formula & theory & remark & static dielectric constant \\
\hline
amorphous Zr41Si25Hf22Al12 oxide & r²SCAN & a learned potential made the glass & 14.7 \\